First-principles data

We ran PBE on Y2CdZrO6 in P21/c, monoclinic and found that its electron band mass is 0.52 m₀.
When V4SSeTe6 in P3m1, trigonal is calculated with rev-vdW-DF2, the mean atomic volume is 23.5 Å^3/atom.
When a sheet of Hf3S5Te is calculated with HSE06@PBE, the theoretical direct band gap is 2.316 eV.
When SnCN2 in R-3m is calculated with r2SCAN (remark: without LO-TO splitting), the highest optical phonon frequency at Γ is 1914 1/cm.
We ran PBE+D3(BJ) on W2Re2S4TeSe3 in Pm, monoclinic and found that its DOS near E_F (about ±0.4 eV) is 0.392 states/eV per atom.
When CuPt-ordered InGaP2 in R3m, rhombohedral (+0.5% uniaxial strain along [0001]) is calculated with PBEsol, the mean transverse normal strain is -0.109 %.
We ran optB86b-vdW on Zr2Pt2SSe7 in P3m1, trigonal (on the lattice of Ti2Pt2SSe7) and found that its DOS near E_F (about ±0.4 eV) is 0.215 states/eV per atom.
Measurements on LaScO3 (perovskite, Pnma) find a density of 5.786 g/cm³ (from unit-cell volume). We ran PBEsol on LaScO3 in P2/m, monoclinic and found that its a-axis lattice constant is 5.895 angstrom, its unit cell dimension b is 3.716 angstrom, its c-axis lattice parameter is 6.303 angstrom, its density ρ is 5.585 g/cm3, its average nearest-neighbor distance is 2.178 angstrom and its lattice parameter β (conventional cell) is 92.86 °.
When ScIn3O6 in Cm (on the lattice of ScGa3O6) is calculated with PW91, the electron band mass is 0.25 m₀.
When rock-salt InN in Fm-3m, cubic (on the lattice of ZrN) is calculated with PBE, the average nearest-neighbor distance is 2.298 angstrom and the average In-site bond length (6 nearest neighbors) is 2.298 angstrom.
When RuBi2FeO6 in C2/m is calculated with PBEsol, the magnetic moment per atom is 0.45 μ_B/atom.
When WReSe4 in P21/m, monoclinic (at 4 GPa) is calculated with optB88-vdW, the DOS near E_F (about ±0.4 eV) is 0.324 states/eV per atom.
We ran LDA on Y6InBN8 in C2/m, monoclinic and found that its density ρ is 5.611 g/cm3, its average nearest-neighbor distance is 2.054 angstrom, its a-axis lattice constant is 22.36 angstrom, its unit cell dimension b is 3.491 angstrom, its c-axis lattice parameter is 5.919 angstrom and its lattice parameter β (conventional cell) is 99.00 °.
We ran rev-vdW-DF2 on GaBNAs in P3m1, trigonal and found that its theoretical energy band gap is 0.00 eV.
When Mg3SeTe2 in Imm2 (+3% uniaxial strain along [100]) is calculated with PBEsol, the lowest ω_opt(Γ) (< 0 if imaginary) is 51.99 1/cm and the one-third of the trace of the high-frequency dielectric tensor is 5.407.
We ran GLLB-SC on ScGaO3 in P63/mmc, hexagonal and found that its hole effective mass m_h* harmonically averaged over directions is 1.355 m₀.